Simulation summary

Calculations on Sr2ScLaIr in P4/mmm, #123 with PET-MAD-S 1.6 (machine-learned potential) yield a shear modulus (Hill average) of 17.29 GPa, a Young's modulus (Hill average) of 44.29 GPa, an elastic constant C11 of 61.47 GPa, an elastic constant C12 of 3.41 GPa, an elastic constant C13 of 25.49 GPa and an elastic constant C33 of 88.83 GPa.
Calculations on WRuRhPt in Pmmm with PET-OMAD-S (machine-learned potential) yield a shear modulus (Hill average) of 172.9 GPa, a Young's modulus (Hill average) of 436.2 GPa, a Poisson's ratio (Hill average) of 0.261, a longitudinal speed of sound in a polycrystal of 5.601 km/s, a transverse speed of sound in a polycrystal of 3.185 km/s and an elastic Debye temperature of 435.4 K.
With MACE-MPA-0 (machine-learned potential), we obtain for RbCs2TeH in P4/mmm, #123 a shear modulus (Hill average) of 9.26 GPa, a Young's modulus (Hill average) of 23.21 GPa, an elastic constant C11 of 35.79 GPa, an elastic constant C12 of 6.18 GPa, an elastic constant C13 of 7.08 GPa and an elastic constant C33 of 29.34 GPa.
Calculations on Al6P5Sb in P3m1, #156 with GFN1-xTB (tight binding) yield a shear modulus (Hill average) of 20.83 GPa, a Young's modulus (Hill average) of 56.88 GPa, an elastic constant C11 of 100.8 GPa, an elastic constant C12 of 70.21 GPa, an elastic constant C13 of 37.70 GPa and an elastic constant C33 of 142.9 GPa.
Calculations on Mn5Ge in P-3m1, #164 with PET-OMat-S (machine-learned potential) yield a shear modulus (Hill average) of 69.35 GPa, a Young's modulus (Hill average) of 178.9 GPa, an elastic constant C11 of 283.7 GPa, an elastic constant C12 of 98.09 GPa, an elastic constant C13 of 62.89 GPa and an elastic constant C33 of 266.3 GPa.
Calculations on HfNb4 in R-3m, #166 with PET-OMAD-S (machine-learned potential) yield a shear modulus (Hill average) of 16.61 GPa, a Young's modulus (Hill average) of 47.81 GPa, an elastic constant C11 of 151.9 GPa, an elastic constant C12 of 124.9 GPa, an elastic constant C13 of 120.0 GPa and an elastic constant C33 of 154.4 GPa.
Calculations on MoCu2 in I4/mmm, #139 with PET-OMat-S (machine-learned potential) yield a shear modulus (Hill average) of 54.92 GPa, a Young's modulus (Hill average) of 148.8 GPa, an elastic constant C11 of 269.1 GPa, an elastic constant C12 of 120.0 GPa, an elastic constant C13 of 149.0 GPa and an elastic constant C33 of 180.3 GPa.
With PET-OMat-S (machine-learned potential), we obtain for Ca2Os2Si2C in C2/m, #12 a shear modulus (Hill average) of 59.03 GPa, a Young's modulus (Hill average) of 148.6 GPa, a highest zone-centre vibration of the computed cell of 898.3 cm⁻¹, a Poisson's ratio (Hill average) of 0.258, a longitudinal speed of sound in a polycrystal of 5.038 km/s and a transverse speed of sound in a polycrystal of 2.877 km/s.